## WMo3Te8 (Pm), +0.5% uniaxial strain along [010]
PBE+D3(BJ) results
density of states within about 0.4 eV of the Fermi level: 0.349 states/eV per atom
energy relative to the unstrained cell: 0.156 meV/atom
uniaxial stress, positive in tension: 0.524 GPa

## tetragonal NbW intermetallic (I4_1/amd)
PBE results
density of states within about 0.4 eV of the Fermi level: 0.697 states/eV per atom
energy relative to the Cmmm order: 0.487 meV/atom

## trigonal Zr10AlPb6Sn intermetallic (P-31m), +0.75% uniaxial strain along [11-20]
PBEsol results
density of states within about 0.4 eV of the Fermi level: 0.610 states/eV per atom
energy relative to the unstrained cell: 0.645 meV/atom
uniaxial stress, positive in tension: 1.269 GPa

## monoclinic niobium tungsten titanium oxide (NbWTi2O8) (Pm), -1% biaxial strain in the (001) plane
r2SCAN results
density of states within about 0.4 eV of the Fermi level: 0.394 states/eV per atom
energy relative to the unstrained cell: 1.956 meV/atom
mean in-plane stress, positive in tension: -2.972 GPa

## tetragonal PdSe (palladium(II) selenide) (P4_2/m), -3.6% uniaxial strain along [110]
RPBE results
density of states within about 0.4 eV of the Fermi level: 0.219 states/eV per atom

## monoclinic ordered MoSi0.5Ge1.5 (Pm)
PBEsol results
density of states within about 0.4 eV of the Fermi level: 0.134 states/eV per atom

## orthorhombic tantalum vanadium sulfide (Ta3VS10) (Pmm2)
PBE results
density of states within about 0.4 eV of the Fermi level: 0.461 states/eV per atom

## monoclinic ordered W0.25Mo0.75Se0.75Te1.25 (Pm), +3% biaxial strain in the (001) plane, other dimensions held
PBE+D3(BJ) results
density of states within about 0.4 eV of the Fermi level: 0.355 states/eV per atom
energy relative to the unstrained cell: 23.37 meV/atom
mean in-plane stress, positive in tension: 5.268 GPa